Simulation summary

Fe-Co-Pt compound FeCo6Pt7 (space group P4/mmm, No. 123), -1% (001) biaxial strain by PBE -> a-axis lattice constant 2.673 Å, cell length c 26.42 Å, calculated density 15.61 g/cm3, mean NN distance 2.667 Å, smallest first-neighbour distance of iron 2.673 Å, longest Fe bond length in the first coordination shell 2.699 Å
Ag-Al compound AgAl3 (space group P4/mmm, No. 123), constrained to the CoAl3 lattice by PBE (remark: without LO-TO splitting) -> highest Γ-point phonon frequency 388 cm-1